DFT results

## PbO₂ (lead dioxide) (space group Pnma), (001) face, slab thickness = 11.3 Å
DFT (PBEsol) results
ionisation energy: 7.6 eV

## GaAl₂B₂N₅ (space group Imm2), (010) face, slab thickness = 14.3 Å
r²SCAN+SOC results
ionisation energy: 4.3 eV

## SrS₃ (strontium trisulfide) (space group Aea2), (010) face, slab thickness = 4.0 Å
DFT-LDA results
ionisation energy: 4.8 eV

## InGeTe (space group R-3m), sheet, 1 layer
r²SCAN+rVV10 results
ionisation energy: 5.3 eV

## NaTbS2 (space group R-3m), (11-20) surface, 4.0 Å film
r2SCAN meta-GGA results
ionisation energy: 4.6 eV

## corundum-type vanadium sesquioxide, (112̄0) face, slab thickness = 4.8 Å
HSE06 hybrid DFT results
ionisation energy: 4.6 eV

## Ga₅P₄As (space group I4̄m2), (100) face, slab thickness = 7.8 Å
HSE06 hybrid DFT results
ionisation energy: 5.7 eV

## Mg₂CdHgSe₄ (space group P3m1), (112̄0) face, slab thickness = 4.3 Å
DFT-LDA results
ionisation energy: 6.2 eV

## Cd₂HgS₃ (space group P3m1), (112̄0) face, slab thickness = 6.2 Å
DFT (PBEsol) results
ionisation energy: 5.7 eV

## Ba₂PN₃ (space group Cmcm), (110) face, slab thickness = 16.4 Å
DFT (PBEsol) results
ionisation energy: 2.5 eV

## PtSe2 (space group R-3m), sheet, 2 layers
vdW-DF results
ionisation energy: 5.5 eV

## ZrSnPtS₆ (space group Cm), 2D sheet, 2-layer
MS-B86bl results
ionisation energy: 6.4 eV